First-principles data

tetragonal HfNb₂Al₂ (P4/mbm, #127) was studied in r²SCAN, where its Nb NQCC (absolute value) equals 52.2 MHz, its highest zero-field quadrupole resonance frequency of the Nb nuclei equals 8.66 MHz, its electric field gradient V_zz at Al equals 0.82 ×10²¹ V/m², its EFG asymmetry (Al) equals 0.14, its Al NQCC (absolute value) equals 2.91 MHz and its highest zero-field quadrupole resonance frequency of the Al nuclei equals 0.871 MHz. Within r²SCAN, hexagonal GdScO₃ (P6₃/mmc, #194) is found to have a Sc NQCC (absolute value) of 36.1 MHz and a highest zero-field quadrupole resonance frequency of the Sc nuclei of 7.73 MHz. triclinic RbLiSb₂Cl₈ (P1̄, #2) was studied in r2SCAN+rVV10, where its Li NQCC (absolute value) equals 0.129 MHz, its highest zero-field quadrupole resonance frequency of the Li nuclei equals 0.071 MHz, its electric field gradient V_zz at Sb equals -16.9 ×10²¹ V/m², its EFG asymmetry (Sb) equals 0.56, its Sb NQCC (absolute value) equals 222 MHz and its highest zero-field quadrupole resonance frequency of the Sb nuclei equals 63.3 MHz. Within r2SCAN+rVV10, monoclinic C₁₄H₁₈Cl₂N₂O₂Pd (P2₁/c, #14) is found to have an O NQCC (absolute value) of 10.7 MHz, a highest zero-field quadrupole resonance frequency of the O nuclei of 2.95 MHz, an electric field gradient V_zz at Cl of 15.8 ×10²¹ V/m², an EFG asymmetry (Cl) of 0.12, a Cl NQCC (absolute value) of 31.3 MHz and a highest zero-field quadrupole resonance frequency of the Cl nuclei of 15.7 MHz. orthorhombic RbNbV₂O₈ (Pnma, #62) was studied in r²SCAN, where its Nb NQCC (absolute value) equals 15.5 MHz and its highest zero-field quadrupole resonance frequency of the Nb nuclei equals 2.55 MHz. tetragonal CsRb₂SiF₇ (P4/mbm, #127) was studied in r²SCAN, where its Rb NQCC (absolute value) equals 3.33 MHz, its highest zero-field quadrupole resonance frequency of the Rb nuclei equals 1.76 MHz, its electric field gradient V_zz at Si equals -0.43 ×10²¹ V/m² and its EFG asymmetry (Si) equals 0.55. Within r²SCAN, monoclinic TaAlGe (C2/c, #15) is found to have an Al NQCC (absolute value) of 6.33 MHz, a highest zero-field quadrupole resonance frequency of the Al nuclei of 1.77 MHz, an electric field gradient V_zz at Ge of -13.0 ×10²¹ V/m², an EFG asymmetry (Ge) of 0.61, a Ge NQCC (absolute value) of 61.4 MHz and a highest zero-field quadrupole resonance frequency of the Ge nuclei of 9.92 MHz. Within r2SCAN+U, NaMgCrF6 (P-31c) is found to have a Mg NQCC (absolute value) of 3.41 MHz, a highest zero-field quadrupole resonance frequency of the Mg nuclei of 1.02 MHz, an electric field gradient V_zz at Cr of 0.82 ×10²¹ V/m², an EFG asymmetry (Cr) of 0.00, a Cr NQCC (absolute value) of 2.96 MHz and a highest zero-field quadrupole resonance frequency of the Cr nuclei of 1.48 MHz. Er2MgGe2 (P4/mbm) was studied in r²SCAN, where its Ge NQCC (absolute value) equals 46.4 MHz and its highest zero-field quadrupole resonance frequency of the Ge nuclei equals 7.34 MHz. Within r²SCAN, tetragonal MgPd₂Zn (P4/mmm, #123) is found to have a Pd NQCC (absolute value) of 59.7 MHz, a highest zero-field quadrupole resonance frequency of the Pd nuclei of 17.9 MHz, an electric field gradient V_zz at Zn of -2.07 ×10²¹ V/m², an EFG asymmetry (Zn) of 0.00, a Zn NQCC (absolute value) of 6.10 MHz and a highest zero-field quadrupole resonance frequency of the Zn nuclei of 1.83 MHz. La2AsTe (R-3m) was studied in r2SCAN+rVV10, where its As NQCC (absolute value) equals 7.22 MHz, its highest zero-field quadrupole resonance frequency of the As nuclei equals 3.61 MHz, its electric field gradient V_zz at Te equals 0.51 ×10²¹ V/m² and its EFG asymmetry (Te) equals 0.00. Within r²SCAN, rhombohedral Na₃PdSc₃O₈ (R3̄m, #166) is found to have a Sc NQCC (absolute value) of 19.4 MHz and a highest zero-field quadrupole resonance frequency of the Sc nuclei of 4.16 MHz.